Calculated properties

We ran r2SCAN meta-GGA on the (10-10) face of calcium rhodium gallium germanide Ca<sub>3</sub>RhGa<sub>3</sub>Ge<sub>2</sub> (space group P-62m, #189) (17.8 Å film) and found that its average nearest-neighbor distance is 2.732 Å, its geometric slab thickness excluding atomic radii is 16.91 Å and its shortest interatomic contact is 2.635 Å.